According to SCAN, chalcopyrite copper aluminum selenide (-1% strain applied along the [001] axis) has an E(ε) − E(0) of 0.390 meV per atom and a uniaxial normal stress (compression negative) of -0.559 GPa.

At the PBEsol+D3(BJ) level, AuC4P3 (Ima2) shows a D(E) averaged from about 0.4 eV below to about 0.4 eV above E_F of 0.126 states/eV per atom.

At the r2SCAN-L level, Sc4SnBiTe2 (P2/m) shows a D(E) averaged from about 0.2 eV below to about 0.2 eV above E_F of 0.368 states/eV per atom.

According to HSE06@PBE, Ga2AlPAs2 (Imm2) (-1% biaxial strain in the (010) plane) has a calculated band gap of 1.93 eV.